Task: estimate the SevenNet-l3i5 (machine-learned potential) result for Sn2S3Te (R-3m).
Answer: formation energy -0.27 eV/atom

Q: What does DFT-LDA give for 4H-zinc sulphide (P6_3mc, No. 186)?
A: The formation energy is -0.89 eV/atom.
Experimentally, ZnS (phase not stated) has a formation enthalpy of -206 kJ/mol (298 K).